Computed values

When Sb substituting for Hg in MgHgZnS3 (space group C2) (1 in 5) is calculated with SevenNet-l3i5+D3(BJ) (machine-learned potential), the substitution energy is 0.97 eV.
When substitutional cobalt on the copper site ($\mathrm{Co_{Cu}}$) in T′-lanthanum cuprate (space group I4/mmm) (sublattice concentration 1/5) is calculated with r²SCAN, the substitution energy is -0.60 eV.
When substitutional phosphorus on the tellurium site ($\mathrm{P_{Te}}$) in tetragonal CuHg$_{2}$GaTe$_{4}$ (space group I-42m) (sublattice concentration 1/16) is calculated with r²SCAN, the substitution energy is 0.66 eV.
We ran r²SCAN on substitutional ruthenium on the tin site ($\mathrm{Ru_{Sn}}$) in NaCl-type tin(II) telluride (sublattice concentration 1/16) and found that its substitution energy is 1.82 eV.
When substitutional magnesium on the titanium site ($\mathrm{Mg_{Ti}}$) in Ti$_{2}$InN MAX phase (sublattice concentration 1/16) is calculated with DFT-LDA (remark: doubtful: it includes the strain energy of another functional's geometry), the substitution energy is 1.61 eV.
When substitutional carbon on the boron site ($\mathrm{C_{B}}$) (site 1 of 3) in orthorhombic NbVMo$_{2}$B$_{4}$ (space group Amm2) (sublattice concentration 1/12) is calculated with MACE-MPA-0 (machine-learned potential), the substitution energy is 2.00 eV.
We ran GGA-PBEsol on Sb substituting for Bi in Bi6TeO12 (space group R-3) (1 in 12) and found that its substitution energy is 0.03 eV.
When substitutional tin on the vanadium site ($\mathrm{Sn_{V}}$) in rhombohedral V$_{3}$Cr$_{4}$ (space group R-3) (sublattice concentration 1/12) is calculated with GGA-PBEsol, the substitution energy is 1.41 eV.
We ran rev-vdW-DF2 on substitutional selenium on the tellurium site ($\mathrm{Se_{Te}}$) (site 5 of 5) in monoclinic Bi$_{2}$Sb$_{2}$STe$_{5}$ (space group Cm) (sublattice concentration 1/15) (remark: doubtful) and found that its substitution energy is -0.11 eV.
We ran SCAN+rVV10 on substitutional bismuth on the tin site ($\mathrm{Bi_{Sn}}$) in tetragonal SnS$_{2}$ (tin disulfide) (space group I-42d) (sublattice concentration 1/10) (remark: doubtful: it includes the strain energy of another functional's geometry) and found that its substitution energy is 1.82 eV.
When substitutional palladium on the silicon site ($\mathrm{Pd_{Si}}$) (12-fold site) in monoclinic TiSi$_{2}$ (titanium disilicide) (space group C2/c) (sublattice concentration 1/20) is calculated with GGA-PBEsol, the substitution energy is 0.27 eV.
We ran GGA-PBEsol on substitutional tungsten on the niobium site ($\mathrm{W_{Nb}}$) in anti-NiAs-type niobium nitride (sublattice concentration 1/18) and found that its substitution energy is 2.05 eV.
When substitutional zirconium on the yttrium site ($\mathrm{Zr_{Y}}$) in tetragonal Y$_{2}$RuAgC (space group P4/mmm) (sublattice concentration 1/12) is calculated with r²SCAN+SOC (remark: doubtful: it includes the strain energy of another functional's geometry), the substitution energy is 0.35 eV.
We ran GAM on substitutional hafnium on the scandium site ($\mathrm{Hf_{Sc}}$) (14-fold site) in rhombohedral Sc$_{4}$PtPd$_{2}$Zn (space group R-3m) (sublattice concentration 1/16) (remark: doubtful: it includes the strain energy of another functional's geometry) and found that its substitution energy is 0.49 eV.
When substitutional tellurium on the selenium site ($\mathrm{Te_{Se}}$) in tetragonal Mg$_{2}$CdHgSe$_{4}$ (space group I-42m) (sublattice concentration 1/16) is calculated with GGA-PBEsol, the substitution energy is 0.60 eV.
When substitutional mercury on the gallium site ($\mathrm{Hg_{Ga}}$) (site 2 of 3) in monoclinic GaAlO$_{3}$ (space group Cm) (sublattice concentration 1/9) is calculated with GGA-PBEsol, the substitution energy is 5.05 eV.
When substitutional tin on the arsenic site ($\mathrm{Sn_{As}}$) in monoclinic AsP$_{3}$ (space group Cm) (sublattice concentration 1/12) is calculated with SevenNet-l3i5+D3(BJ) (machine-learned potential), the substitution energy is 0.00 eV.
When substitutional platinum on the rhodium site ($\mathrm{Pt_{Rh}}$) in trigonal BaRhSbO$_{6}$ (space group P312) (sublattice concentration 1/6) is calculated with r²SCAN, the substitution energy is 0.69 eV.
We ran SCAN+rVV10 on substitutional sulfur on the selenium site ($\mathrm{S_{Se}}$) in monoclinic CrSeI (space group P2$_{1}$/m) (sublattice concentration 1/8) and found that its substitution energy is -0.35 eV.
When substitutional mercury on the indium site ($\mathrm{Hg_{In}}$) in orthorhombic MgLa$_{3}$Pt$_{2}$AuIn$_{2}$ (space group Amm2) (sublattice concentration 1/8) is calculated with rMS-RPBEl (remark: doubtful: it includes the strain energy of another functional's geometry), the substitution energy is 0.15 eV.
When Co substituting for Ni (next to 8 Fe and 4 Mn) in Mn3Fe6PdNi2 (space group P4mm) (1 in 8) is calculated with r²SCAN+rVV10 (remark: doubtful: it includes the strain energy of another functional's geometry), the substitution energy is 0.26 eV.
We ran GGA-PBEsol on substitutional yttrium on the tungsten site ($\mathrm{Y_{W}}$) in D019 WCo$_{3}$ (space group P6$_{3}$/mmc) (sublattice concentration 1/6) and found that its substitution energy is 1.27 eV.
We ran r²SCAN on substitutional antimony on the tellurium site ($\mathrm{Sb_{Te}}$) (site 2 of 4) in monoclinic Hg$_{2}$ZnSTe$_{2}$ (space group Cm) (sublattice concentration 1/12) and found that its substitution energy is 0.99 eV.
We ran MACE-MPA-0 (machine-learned potential) on substitutional silver on the lead site ($\mathrm{Ag_{Pb}}$) (next to 1 S and 5 Se) in tetragonal Pb$_{2}$SeS (space group P4/nmm) (sublattice concentration 1/16) and found that its substitution energy is 1.07 eV.